Ba3GaN3 (space group P6_3/m, #176) | r²SCANh | mean atomic volume 22.8 Å3/atom
(100) NbSe3 surface (space group P2_1/m, #11) | r²SCAN+rVV10 | γ_surf 0.18 J/m^2
MgCdSe2 (space group P-4m2) | r²SCAN+rVV10 | D_calc 4.51 g/cm³ | formation energy with respect to competing phases 12 meV/atom | cohesive energy per atom 3.22 eV per atom
MgMnSiO4 (space group Pnma, #62) | r²SCAN+U | mean atomic volume 11.1 Å3/atom
SrPd2Zn9 (space group I4_1/amd, #141) | DFT (r2SCAN) | shear elastic modulus 24 GPa | Young's modulus of elasticity 67 GPa
D019 WIr3 (space group P6_3/mmc, #194) | r²SCAN+rVV10 | shear elastic modulus 218 GPa | Young's modulus of elasticity 551 GPa
LiBC (space group P63/mmc) | r²SCAN+rVV10 | D_calc 2.18 g/cm³ | formation energy with respect to competing phases -88 meV/atom | cohesive energy per atom 5.66 eV per atom
(111) Ni7Pt surface (space group Fm-3m, #225) | RPBE | DFT-RPBE adsorption energy E_ads of C 2.11 eV
YNiSi2 (space group Cmcm, #63) | DFT (r2SCAN) | mean atomic volume 16.1 Å3/atom
Ir2HfSi (space group Pnma, #62) | DFT (r2SCAN) | net magnetization 0.00 μB/atom
ThBi2 (space group P4/nmm, #129) | r²SCAN+rVV10 | γ (most stable face and termination) 0.72 J/m^2
Y7AlNb8O32 (space group P1, #1) | r²SCANh | E_f -3.40 eV per atom
(115) Cu15Ga4Ge surface (space group P4/mmm, #123) | the study of adsorption in BEEF-vdW (on RPBE's structures) | BEEF-vdW ensemble standard deviation of the OH adsorption energy 0.25 eV | Bayesian error estimate σ for the adsorption energy of chlorine (BEEF-vdW) 0.14 eV | σ_BEEF-vdW(ΔE_ads(Cl) − ΔE_ads(OH)) 0.18 eV
Lu2MgNi9 (space group R3m, #160) | DFT (r2SCAN) | mean atomic volume 13.2 Å3/atom
Ga2Al4O9 (space group P-3c1) | DFT-PBEsol | D_calc 4.85 g/cm³ | formation energy with respect to competing phases 10 meV/atom
MgPtCd (space group P6_3/mmc, #194) | DFT (r2SCAN) | bulk elastic modulus 104 GPa
Ti6C5 (space group C2/m), (131) surface | the study of adsorption in HSE06+D4 (starting from r²SCAN's structures) | HSE06+D4 adsorption energy of oxygen -3.16 eV
PaOsAl2 (space group Fm-3m) | DFT (r2SCAN) | computed Eg^dir 0.60 eV
La2Pd5Ga3 (space group Ibam, #72) | DFT (r2SCAN) | E_f -0.85 eV per atom
Y2In (space group P6_3/mmc, #194) | DFT (r2SCAN) (remark: the magnetic order is undecided) | maximum local moment m_max 0.34 Bohr magnetons | net magnetization 0.00 T | magnitude of the spin polarisation P at the Fermi energy 0.00 % | magnetic energy difference ΔE = E_other − EFM (lowest-energy other order) -3 meV per magnetic atom
(111) Ni27GaSi26 surface (space group Pm-3m, #221), non-spin-polarized | DFT (r2SCAN) | γ_surf 0.70 J/m^2
Sc5SnS4 (space group C2/m, #12) | DFT (r2SCAN) | net magnetization 0.00 μB/atom
Ti2Ge (space group P63/mmc), (21-30) surface | DFT (r2SCAN) | γ_surf 1.89 J/m^2
KTaWO6 (space group Ima2) | r²SCAN+rVV10 | mean atomic volume 15.5 Å3/atom